Computed values

When Cd substituting for Ag (12-fold site) in Ag3Cu4 in I4/mmm (1 in 15) is calculated with HSE06, the density of electronic states g(E) within roughly 0.4 eV on either side of the Fermi level is 0.231 states/eV per atom.
When the Nb_Hf defect (6-fold site) in Hf₃Si₂ in P4/mbm, tetragonal (doped with 2.78% niobium) is calculated with HISS, the density of electronic states g(E) within roughly 0.4 eV on either side of the Fermi level is 0.446 states/eV per atom.
We ran GAM on the Mo_Al defect (next to 8 Al and 3 Mn) in gamma2-Al₈Mn₅ in R3m, rhombohedral (site fraction 1/16) and found that its density of electronic states g(E) within roughly 0.4 eV on either side of the Fermi level is 0.558 states/eV per atom, its spin polarization ratio near the Fermi energy is -28.40 %, its net μ_spin per cell is 31.12 μ_B and its maximum local spin moment is 3.329 μ_B.
When Ag₅AlPd in P1, triclinic is calculated with PBEsol, the density of electronic states g(E) within roughly 0.4 eV on either side of the Fermi level is 0.311 states/eV per atom and the mixing enthalpy with respect to R3̄ Ag₆Al and R3̄ Pd₆Al is -25.35 meV atom⁻¹.
When the Fe_Pd defect in PdYZn₄ in F4̄3m, cubic (site fraction 1/4) is calculated with PBEsol, the density of electronic states g(E) within roughly 0.4 eV on either side of the Fermi level is 0.451 states/eV per atom, the spin polarization ratio near the Fermi energy is 11.32 %, the net μ_spin per cell is 0.871 μ_B and the maximum local spin moment is 1.444 μ_B.
When ScHfRuCo in F-43m is calculated with BLYP, the density of electronic states g(E) within roughly 0.4 eV on either side of the Fermi level is 0.513 states/eV per atom.
When C₄TaW₂Zr in P2₁/m, monoclinic is calculated with BEEF-vdW, the density of electronic states g(E) within roughly 0.4 eV on either side of the Fermi level is 0.262 states/eV per atom.
We ran BEEF-vdW on W substituting for Ti (14-fold site) in Ti2Pt2Cu2InAl in P-4m2 (1 in 8) (remark: doubtful) and found that its density of electronic states g(E) within roughly 0.4 eV on either side of the Fermi level is 0.439 states/eV per atom.
When Al₂IrRu₃Ti₂ in P4/mmm, tetragonal is calculated with optB86b-vdW, the density of electronic states g(E) within roughly 0.4 eV on either side of the Fermi level is 0.349 states/eV per atom.
When Au₃Cu₂ in I4/mmm, tetragonal is calculated with HISS (remark: doubtful), the density of electronic states g(E) within roughly 0.4 eV on either side of the Fermi level is 0.197 states/eV per atom.
When the V_W⁰ defect in tungsten tetraboride in P6₃/mmc, hexagonal (40 atoms per supercell) is calculated with HSE06, the density of electronic states g(E) within roughly 0.4 eV on either side of the Fermi level is 0.172 states/eV per atom.
When CaFeIrP₂ in I4̄m2, tetragonal is calculated with LDA, the density of electronic states g(E) within roughly 0.4 eV on either side of the Fermi level is 0.484 states/eV per atom.
We ran optPBE-vdW on a neutral P-on-Bi antisite in La2Sc2Bi2P in I4/mmm (35-atom cell) and found that its density of electronic states g(E) within roughly 0.4 eV on either side of the Fermi level is 0.946 states/eV per atom.
When the Zn_Mg defect in Cu₃Mg₂Ni in R3̄m, rhombohedral (site fraction 1/8) is calculated with PBEsol, the density of electronic states g(E) within roughly 0.4 eV on either side of the Fermi level is 0.399 states/eV per atom.
When the Sn_In⁰ defect in In₃Sn in Pm3̄m, cubic (32 atoms per supercell) is calculated with LDA (remark: doubtful), the density of electronic states g(E) within roughly 0.4 eV on either side of the Fermi level is 0.506 states/eV per atom.
When Co₂Fe₃Ni₅ in P3m1, trigonal is calculated with HSE06 (remark: doubtful: the run may have ended in a false, metastable or unconverged electronic or spin state), the density of electronic states g(E) within roughly 0.4 eV on either side of the Fermi level is 0.460 states/eV per atom, the spin polarization ratio near the Fermi energy is -53.53 % and the maximum local spin moment is 3.120 μ_B.
When europium oxybromide in P4/nmm, tetragonal is calculated with PBEsol, the density of electronic states g(E) within roughly 0.4 eV on either side of the Fermi level is 1.831 states/eV per atom, the spin polarization ratio near the Fermi energy is 99.55 % and the maximum local spin moment is 6.075 μ_B.
When the Mg_Ru defect in Al₆Ru in Cmcm, orthorhombic (site fraction 1/4) is calculated with SOGGA11, the density of electronic states g(E) within roughly 0.4 eV on either side of the Fermi level is 0.377 states/eV per atom.
When the Ge_Ga defect (site 4 of 9) in Ga₉Ir₂ in Pc, monoclinic (site fraction 1/36) is calculated with r²SCAN+SOC, the density of electronic states g(E) within roughly 0.4 eV on either side of the Fermi level is 0.209 states/eV per atom.
When Co₃Si in P6₃/mmc, hexagonal is calculated with HSE12, the density of electronic states g(E) within roughly 0.4 eV on either side of the Fermi level is 0.424 states/eV per atom.
When the Bᵢ⁰ defect in Mo₂PtRh in P4/mmm, tetragonal (32 atoms per supercell) is calculated with rev-vdW-DF2, the density of electronic states g(E) within roughly 0.4 eV on either side of the Fermi level is 0.756 states/eV per atom.
When the V_Li⁰ defect in LiZr₃ in I4/mmm, tetragonal (32 atoms per supercell) is calculated with PBEsol, the density of electronic states g(E) within roughly 0.4 eV on either side of the Fermi level is 1.058 states/eV per atom.
We ran LDA on the Sn_Ca⁰ defect (site 1 of 2) in BiCa₂O₆Sn in R3, rhombohedral (30 atoms per supercell) (remark: doubtful: the average over energy may be far from the value at the Fermi level itself, and can even change the other way) and found that its density of electronic states g(E) within roughly 0.4 eV on either side of the Fermi level is 0.092 states/eV per atom.
When Hf₃Sc₂Zn₆Zr in I4mm, tetragonal is calculated with r²SCAN+SOC, the density of electronic states g(E) within roughly 0.4 eV on either side of the Fermi level is 0.621 states/eV per atom.